Simulation summary

Rb2TiF6 in #164 by r2SCAN+rVV10 (remark: or more) => maximum directional electron effective mass 50 m_0